DFT results

Calculations on SiC (space group P3m1) (+2.4% biaxial strain in the (10-10) plane, other dimensions held) with PET-MAD-S 1.6 (machine-learned potential) yield an E(ε) − E(0) of 18.89 meV per atom and an average in-plane stress (σ$_{xx}$ + σ$_{yy}$)/2 (tensile > 0) of 11.73 GPa. With GGA-PBE, we obtain for GaAl$_2$Sb$_3$ (space group P3m1) (+2.4% (10$\bar{1}$0) biaxial strain) an average volume per atom of 31.3 Å³/atom.